Crystal; Space group; System; Functional; Remark; Result
CdSnGeAsP; P1; -; r²SCAN; -; "mean phonon frequency (Cd) 85 cm-1; mean phonon frequency (Sn) 123 cm-1; mean phonon frequency (Ge) 161 cm-1; mean phonon frequency (As) 166 cm-1; mean phonon frequency (P) 265 cm-1"
barium strontium telluride (Ba4SrTe5); R-3m, #166; -; r2SCAN+rVV10; -; "calculated least direct gap 2.34 eV; calculated band gap with spin-orbit coupling 1.65 eV"
Bi2NiGaO6; R3; -; r2SCAN+U and HSE06; signs depend on the cell's orientation; "piezoelectric strain coefficient (d11) 0.4 pC/N; piezoelectric strain coefficient (d14) -2.6 pC/N; piezoelectric strain coefficient (d15) 21.1 pC/N; piezoelectric strain coefficient (d22) 6.0 pC/N; piezoelectric strain coefficient (d31) 2.5 pC/N; piezoelectric strain coefficient (d33) 10.1 pC/N"
cesium cobalt fluoride (CsCoF3); C2/m, #12; for T = 300 K; r2SCAN+U; -; "lattice thermal conductivity within one 100 nm grain (a) 1.3 W/(m K); lattice thermal conductivity within one 100 nm grain (b) 1.3 W/(m K); lattice thermal conductivity within one 100 nm grain (c) 1.8 W/(m K)"
Rb3BAs2; C2/c; -; r2SCAN+rVV10; without LO-TO splitting; highest zone-center phonon frequency 998 cm-1
chromium oxide (CrO); Cccm, #66; for T = 300 K; r2SCAN+U; -; "cubic forces at classical thermal displacements percent of harmonic 17; four phonon percent of heat carrying phonons scattering 15; tunnelling percent of conductivity 0.00"
CsNiCl3-type CsCdBr3; -; p-type carriers; r2SCAN+SOC; -; "Seebeck coefficient at 600 K (doping 1e+18 per cm³) 705 μV/K; Seebeck coefficient at 600 K (doping 1e+19 per cm³) 507 μV/K; Seebeck coefficient at 600 K (doping 1e+20 per cm³) 315 μV/K; Seebeck coefficient at 600 K (doping 1e+21 per cm³) 134 μV/K"
SrCa2BN3; P4/mmm, #123; -; HSE06+SOC; -; "undoped Seebeck coefficient (600 K) -229 μV/K; undoped Seebeck coefficient (900 K) -147 μV/K"